Simulation summary

Formula	Symmetry	Case	Functional	Remark	Base-10 logarithm of the number of vacancies per host atom needed to bind half of the nitrogen atoms at 100 °C	Base-10 logarithm of the number of vacancies per host atom needed to bind half of the nitrogen atoms at 400 °C	Base-10 logarithm of the number of vacancies per host atom needed to bind half of the nitrogen atoms at 800 °C
Ag	Fm$\bar{3}$m	N–vacancy complex	PBEsol on rescaled r2SCAN geometries	not checked against measurements; a site further from the vacancy may bind it more	-2.9	-2.0	-1.6
VSi$_2$	P6$_2$22	N at a vacancy trap on the V sublattice	RPBE on rescaled r2SCAN geometries	not checked against measurements	-11.1	-6.6	-4.6